DFT results

## Cu3GeS4 [Pmn2_1], (120) facet
r2SCAN+rVV10 results
E_surf: 0.54 J/m^2